* W5Si3 (pentatungsten trisilicide) in I4/mcm, tetragonal, 0.2 at.% W-rich: RPBE + dilute-defect thermodynamics (remark: the same calculation in r2SCAN missed its lab check on diffusion in compounds; a lower path may exist) E_a = E_f + E_m for diffusion along [001] mediated by Si antisite-vacancy pairs at 300 °C, effective value 5.76 eV, E_a = E_f + E_m for diffusion along [001] mediated by W antisite-vacancy pairs at 300 °C, effective value 3.60 eV, apparent activation energy for diffusion parallel to c by the W interstitial mechanism at 300 °C, formation and migration energies combined 6.80 eV
* TiSi (titanium monosilicide) in Pnma, orthorhombic, 0.2 at.% Ti-rich: RPBE + dilute-defect thermodynamics (remark: the same calculation in r2SCAN missed its lab check on diffusion in compounds; a lower path may exist) apparent b-axis diffusion activation energy at 300 °C, Si antisite–vacancy complex mechanism, formation plus migration 11.91 eV
* Ti5Si3 in P63/mcm, 0.2 at.% excess Si: RPBE + dilute-defect thermodynamics (remark: the same calculation in r2SCAN missed its lab check on diffusion in compounds; a lower path may exist) E_a = E_f + E_m for diffusion along [001] mediated by Si antisite-vacancy pairs at 300 °C, effective value 4.08 eV
* Pd2Si in P-62m, 0.2 at.% excess Si: RPBE + dilute-defect thermodynamics (remark: the same calculation in r2SCAN missed its lab check on diffusion in compounds; a lower path may exist; the crystal distorts easily, so it may depend on the cell) E_a = E_f + E_m for diffusion along [001] mediated by Si antisite-vacancy pairs at 300 °C, effective value 2.48 eV
* ZrSi2 in Cmcm, 0.2 at.% excess Si: r2SCAN + dilute-defect thermodynamics (remark: this method missed its lab check on diffusion in compounds; a lower path may exist) apparent b-axis diffusion activation energy at 300 °C, Si antisite–vacancy complex mechanism, formation plus migration 4.95 eV, apparent b-axis diffusion activation energy at 300 °C, Zr antisite–vacancy complex mechanism, formation plus migration 9.11 eV, effective activation energy for diffusion via Zr interstitials along the b axis at 300 °C (formation + migration) 11.68 eV
* Zr2Si (dizirconium silicide) in I4/mcm, tetragonal, 0.2 at.% Zr-rich: r2SCAN + dilute-defect thermodynamics (remark: this method missed its lab check on diffusion in compounds; a lower path may exist) E_a = E_f + E_m for diffusion along [001] mediated by Si antisite-vacancy pairs at 300 °C, effective value 11.64 eV
* HfSi in Pnma, 0.2 at.% excess Si: RPBE + dilute-defect thermodynamics (remark: the same calculation in r2SCAN missed its lab check on diffusion in compounds; a lower path may exist) apparent b-axis diffusion activation energy at 300 °C, Si antisite–vacancy complex mechanism, formation plus migration 3.02 eV, effective activation energy for diffusion via Hf interstitials along the b axis at 300 °C (formation + migration) 10.68 eV
* RuSi (ruthenium monosilicide) in Pm-3m, cubic, 0.2 at.% Ru-rich: r2SCAN + dilute-defect thermodynamics (remark: this method missed its lab check on diffusion in compounds; may depend on the cell's size) apparent diffusion activation energy at 300 °C, Si antisite–vacancy complex mechanism, formation plus migration 6.96 eV